DFT results

crystal & space group & case & theory & remark & result \\
\hline
tetragonal Ag$_3$BiSe$_4$ & #121 & - & DFT (LDA) & - & average DOS within approximately ±0.2 eV of the Fermi level 0.600 states/eV per atom \\
orthorhombic Nb$_3$InN & #63 & - & DFT-HSE06 & - & E$_f$ -0.56 eV per atom \\
Ni2Fe2Co2Pd & Pm & Pm order with 46% unlike pairs & MACE-MPA-0 (machine-learned potential) & - & E$_f$ 0.07 eV per atom \\
monoclinic C$_4$H$_5$ClN$_2$O$_4$ & #14 & - & HSE06+D3 & doubtful & directionally averaged hole effective mass (harmonic mean) 9.143 m_0 \\